| formula | system | method | remark | result |
|---|---|---|---|---|
| amorphous InGaZnO_x (In/Ga/Zn molar ratio 5/1/6) | O atom (neighbours Zn at 2.00 Å (which has 4 O), Zn at 2.01 Å (4 O), In at 2.14 Å (6 O), In at 2.34 Å (6 O)), defect-free, quenched sample 6 | LAK ΔSCF on r²SCAN geometries | not checked against measurements; a learned potential made the glass | O 1s core-level binding energy shift relative to the O average in the defect-free film -0.02 eV |
| a-SiO2 capped with 2.1 trimethylsiloxy and 2.1 OH groups per nm² | O atom (in C5H10O2; bonded to H and C; donating an H bond to O) of reacted tBuCOOH (turned into C6H13O2 (with CH3 from the slab, on Si)), coverage 0.69 per nm² | HSE06 ΔSCF on r²SCAN+rVV10 geometries | not checked against measurements; one small patch, and a learned potential made the glass; the surface is metastable, as it has a lower form; other products may be lower | core-level O 1s binding-energy shift (relative to O bonded to H and C in gaseous tBuCOOH) -2.74 eV |
| a-GaZnO (Ga:Zn = 2:1) | O atom (neighbours Ga at 1.82 Å (which has 4 O), Ga at 1.92 Å (5 O), Ga at 1.94 Å (4 O); 2.7 Å from the defect) at an O vacancy (charge 0; the missing O was bonded to 2 Ga and 1 Zn; nearest metals Zn at 1.5 Å, Ga at 1.6 Å, Ga at 1.8 Å, Ga at 3.1 Å and Ga at 3.3 Å) | HSE06 ΔSCF on r²SCAN geometries | not checked against measurements; a learned potential made the glass | O 1s core-level binding energy shift relative to the O average in the defect-free film -0.08 eV |
| pristine Mo(110) | O atom (bonded to C, and to 2 Mo of the surface) of intact adsorbed COS, coverage 0.89 per nm² | r²SCAN ΔSCF on r²SCAN+rVV10 geometries | not checked against measurements; partly dissociated, with a bond stretched by over 18%; at best metastable, as a reacted form is lower | ΔBE(O 1s) vs. O bonded to C in COS(g) (adsorbate-free surface work function Φ added) -4.60 eV; O 1s BE shift, initial-state part (adsorbate-free surface WF added, reference: O bonded to C in gas-phase COS) -0.59 eV; O 1s BE shift due to final-state effects, referenced to O bound to C in COS vapor (WF of the adsorbate-free surface added to the BE) -4.01 eV |